Simulation summary

According to r2SCAN, monoclinic AgCNS (-1.5% (100) biaxial strain) has a maximum distance from Ag to its first-shell neighbors of 2.128 Å and an out-of-plane strain normal to (100) of 2.494 %.
According to r2SCAN, Pd4Ag5 [C2/m] (-0.75% biaxial strain in the (001) plane) has a maximum distance from Ag to its first-shell neighbors of 2.867 Å and an out-of-plane strain normal to (001) of 0.903 %.
According to r2SCAN, AgCu₄NiSn₂ [Pmm2, #25] (-1% [010] uniaxial strain) has a maximum distance from Ag to its first-shell neighbors of 2.989 Å and an avg. transverse strain εT of 0.324 %.
At the r2SCAN level, AgCu₂In₅ [Cm, #8] (-2.4% (001) biaxial strain) shows a maximum distance from Ag to its first-shell neighbors of 3.086 Å and an out-of-plane strain normal to (001) of 4.603 %.
According to r2SCAN, AgInSn [C2/m, #12] (-1% [001] uniaxial strain) has a maximum distance from Ag to its first-shell neighbors of 2.921 Å.
At the HSE06 level, Ag₂GeS₃ [Cmc2₁, #36] (-2.4% [010] uniaxial strain) shows a maximum distance from Ag to its first-shell neighbors of 2.605 Å and an avg. transverse strain εT of 0.893 %.
At the r2SCAN level, Ag₄Ge₂S₄TeSe [Cm, #8] (-1% (001) biaxial strain) shows a maximum distance from Ag to its first-shell neighbors of 2.801 Å and an out-of-plane strain normal to (001) of 0.997 %.
At the PBEsol level, Ag4Co [Ibam] shows a maximum distance from Ag to its first-shell neighbors of 3.290 Å.